Simulation summary

compound & system & theory & remark & relative energy with respect to the ferroelectric Pca2_1 phase [meV per formula unit] \\
\hline
V-doped antipolar o-ZrO$_{2}$ (Pbca) with 12.5% V and 3.12% compensating vacancies, both as fractions of the cation sites & stress-free, one quasi-random Zr27V4O64 cell & HSE06 on r2SCAN+rVV10 geometries & not checked against measurements & 62.3 \\
monoclinic (P21/c) HfO2 with Sc on 6.25% of the cation sites and Nb on 6.25% of the cation sites & stress-free, one quasi-random Hf28Sc2Nb2O64 cell & HSE06 on r2SCAN+rVV10 geometries & not checked against measurements & -68.5 \\
layer-doped antipolar Pbca HfO$_{2}$ (75% Zr on a cation basis, filling in turn neighboring cation planes whose normal is the polar phase's b axis) & stress-free, Zr24Hf8O64 cell & r²SCAN & not checked against measurements & -11.5 \\
tetragonal (P42/nmc) ZrO2 with Lu on 3.12% of the cation sites and Nb on 3.12% of the cation sites & stress-free, one quasi-random Zr30LuNbO64 cell & DFT-LDA & the same calculation in r2SCAN+rVV10 missed its lab check & 8.2 \\
monoclinic P21/c HfO$_{2}$ co-doped with In (3.12%) and Ta (3.12%) on the cation sublattice & stress-free, one quasi-random Hf30InTaO64 cell & r2SCAN+rVV10 & not checked against measurements & -41.4 \\
nonpolar orthorhombic Pbcn polymorph of HfO$_{2}$ at cation fractions of 12.5% Y and 12.5% Ta & stress-free, one quasi-random Hf24Y4Ta4O64 cell & r2SCAN+rVV10 & not checked against measurements & 46.5 \\
tetragonal (P42/nmc) HfO2 with Gd on 12.5% of the cation sites, Ge on 6.25% of the cation sites and compensating vacancies on 3.12% of the O sites & stress-free, one quasi-random Hf26Gd4Ge2O62 cell & GGA-PBEsol & the same calculation in r2SCAN+rVV10 missed its lab check; the tetragonal cell is distorted, and is tetragonal only on average & -38.7 \\
monoclinic (P21/c) ZrO2 with Ga on 6.25% of the cation sites and Ta on 6.25% of the cation sites & stress-free, one quasi-random Zr28Ga2Ta2O64 cell & DFT-LDA & not checked against measurements & -36.6 \\